First-principles data

formula, symmetry, functional, formation energy [eV per atom]
double perovskite Sr2AlSbO6, -, r²SCAN+rVV10, -2.87
In3Al5As8, P-4, HSE06, -0.51
Pd2SnRuTe6, Pm, r²SCAN+rVV10, -0.35
MoNiP, P4/nmm, r²SCAN, -0.49